First-principles data

When a neutral Hf interstitial in HfZr2Pd (space group P4/mmm) (32-atom cell) is calculated with r2SCAN+SOC, the density of states within about 0.4 eV of the Fermi level is 0.929 states/eV per atom. We ran HSE06 on TiAl (space group P3m1) and found that its density of states within about 0.4 eV of the Fermi level is 0.622 states/eV per atom. When Sn4Si12C4Ge11P (space group Cm) is calculated with AM05, the density of states within about 0.4 eV of the Fermi level is 0.114 states/eV per atom. We ran HSE06 on substitutional carbon on the nitrogen site (CN) (site 3 of 3) in Ga2NAs (space group Pm) (substituted fraction x = 1/6) and found that its density of states within about 0.4 eV of the Fermi level is 0.076 states/eV per atom. We ran LDA on Au substituting for Mg in MgTi2Sn (space group P4/mmm) (1 in 8) and found that its density of states within about 0.4 eV of the Fermi level is 1.070 states/eV per atom. We ran PBEsol on neutral helium in an interstitial position (He_i) in YbCd2Sb2 (space group P-3m1) (30-atom simulation cell) and found that its density of states within about 0.4 eV of the Fermi level is 0.054 states/eV per atom. When Nb3Mo3SnGe (space group R3) is calculated with HSE12, the density of states within about 0.4 eV of the Fermi level is 0.291 states/eV per atom. When a neutral Ru vacancy (next to 8 Al, 1 Ni and 5 Ru) in Ru2NiCuAl2 (space group P4mm) (24-atom cell) is calculated with BEEF-vdW, the density of states within about 0.4 eV of the Fermi level is 0.855 states/eV per atom. We ran PBEsol on Ni substituting for Cu in Mg2Cu3Ge (space group P63/mmc) (1 in 18) and found that its density of states within about 0.4 eV of the Fermi level is 0.231 states/eV per atom. When ZrHfPd2 (space group Cmmm) is calculated with r²SCAN, the density of states within about 0.4 eV of the Fermi level is 0.849 states/eV per atom, the shear modulus (Hill average) is 26.70 GPa, the Young's modulus (Hill average) is 75.49 GPa, the Poisson's ratio (Hill average) is 0.414, the longitudinal speed of sound in a polycrystal is 4.086 km/s and the transverse speed of sound in a polycrystal is 1.567 km/s. When La2Rh3Co2B4 (space group Fmmm) is calculated with vdW-DF-cx, the density of states within about 0.4 eV of the Fermi level is 0.408 states/eV per atom. When Mg2Mo3O8 (space group P63mc) is calculated with LDA (remark: doubtful: the cell's symmetry or starting geometry may have kept it from a lower structure), the density of states within about 0.4 eV of the Fermi level is 0.085 states/eV per atom. When a neutral Pt vacancy (site 2 of 5) in TaVPt14 (space group P4/mmm) (32-atom cell) is calculated with PBEsol, the density of states within about 0.4 eV of the Fermi level is 0.967 states/eV per atom. When a neutral Ta vacancy (next to 2 Ir and 6 Mo) in Ta4Mo3Ir (space group Pmmm) (32-atom cell) is calculated with SG4, the density of states within about 0.4 eV of the Fermi level is 0.675 states/eV per atom. When Mg5Ag6Pb (space group C2/m) is calculated with r²SCAN, the density of states within about 0.4 eV of the Fermi level is 0.257 states/eV per atom. When Ti2MoCo6Ni3 (space group R3m) is calculated with HSE06, the density of states within about 0.4 eV of the Fermi level is 0.464 states/eV per atom. We ran PBEsol on substitutional lead on the magnesium site (PbMg) in MgLaYAg (space group P4mm) (substituted fraction x = 1/8) and found that its density of states within about 0.4 eV of the Fermi level is 0.999 states/eV per atom. We ran PBEsol on substitutional iridium on the cobalt site (IrCo) in C15 TaCo2 (substituted fraction x = 1/16) and found that its density of states within about 0.4 eV of the Fermi level is 1.382 states/eV per atom, its spin polarisation near the Fermi level is -11.22 %, its net spin moment of the cell is 4.832 μB and its largest spin moment on one atom is 0.364 μB. When layered perovskite distrontium ruthenate is calculated with HSE06, the density of states within about 0.4 eV of the Fermi level is 0.389 states/eV per atom. When ZrTi5Ge3 (space group Amm2) is calculated with r²SCAN, the density of states within about 0.4 eV of the Fermi level is 0.662 states/eV per atom and the energy of mixing from Zr2Ge and Ti2Ge in the P-62m structure is 66.57 meV/atom. When a neutral vacancy on the indium sublattice (VIn) in Ti3In (space group Pm-3n) (32-atom simulation cell) is calculated with OFR2, the density of states within about 0.4 eV of the Fermi level is 1.455 states/eV per atom. When a neutral vacancy on the silver sublattice (VAg) in Ti4AgIn3 (space group I4/mmm) (32-atom simulation cell) is calculated with r²SCAN, the density of states within about 0.4 eV of the Fermi level is 0.989 states/eV per atom. When Sr2Au2Sb (space group P4/mbm) is calculated with HSE06, the density of states within about 0.4 eV of the Fermi level is 0.331 states/eV per atom. When substitutional aluminum on the iron site (AlFe) (next to 8 Fe) in Fe9PtNi2 (space group P4/mmm) (substituted fraction x = 1/18) is calculated with r²SCAN, the density of states within about 0.4 eV of the Fermi level is 0.793 states/eV per atom, the spin polarisation near the Fermi level is -63.82 % and the largest spin moment on one atom is 3.007 μB. When Mn2Ge (space group P63/mmc) is calculated with BEEF-vdW, the density of states within about 0.4 eV of the Fermi level is 0.920 states/eV per atom, the spin polarisation near the Fermi level is -12.64 % and the largest spin moment on one atom is 2.334 μB. We ran HSE06 on a neutral Ga interstitial in CaPd2GaGe (space group P4/nmm) (30-atom cell) and found that its density of states within about 0.4 eV of the Fermi level is 0.386 states/eV per atom. We ran PBEsol on substitutional indium on the vanadium site (In_V) (site 3 of 3) in pentavanadium octasulfide (space group C2/m) (substituted fraction x = 1/10) (remark: doubtful: the cells may be in different spin or electronic states, so their differences needn't come from the stated change) and found that its density of states within about 0.4 eV of the Fermi level is 0.656 states/eV per atom. We ran r²SCAN on P substituting for S (site 1 of 4) in TaSn3S8 (space group P2/m) (1 in 16) and found that its density of states within about 0.4 eV of the Fermi level is 0.309 states/eV per atom. When substitutional hafnium on the titanium site (HfTi) in TiRuSi (space group Pnma) (substituted fraction x = 1/8) is calculated with PBEsol, the density of states within about 0.4 eV of the Fermi level is 0.582 states/eV per atom. When Ba2MgAg3Sn4 (space group P-4m2) is calculated with r²SCAN, the density of states within about 0.4 eV of the Fermi level is 0.405 states/eV per atom. When Re3PtFe4 (space group Fmm2) is calculated with r²SCAN, the density of states within about 0.4 eV of the Fermi level is 0.921 states/eV per atom. When a neutral Sn interstitial in Ca2Ir2InSn3 (space group Cm) (32-atom cell) is calculated with HSE06, the density of states within about 0.4 eV of the Fermi level is 0.283 states/eV per atom.